Simulation summary

[DFT-PBEsol] monoclinic (P21/c) HfO2 with Ba on 3.12% of the cation sites and compensating vacancies on 1.56% of the O sites, clamped to the polar phase's (001) plane at +2% biaxial strain, in its own lowest orientation, one quasi-random Hf31BaO63 cell (remark: not checked against measurements): relative energy (polar Pca2_1 film = 0) = -69.7 meV per formula unit